optB88-vdW//rev-vdW-DF2 gives the reaction Ru(EtCp)* + H* → Ru* + EtCpH* on Ru(10-15) (EtCpH: 1-ethylcyclopentadiene) (remark: the same calculation in rev-vdW-DF2 missed its lab check; the saddle is only one stage's, and another may be higher; DFT didn't follow the whole path) a barrier height from the separately adsorbed reactants of 1.79 eV.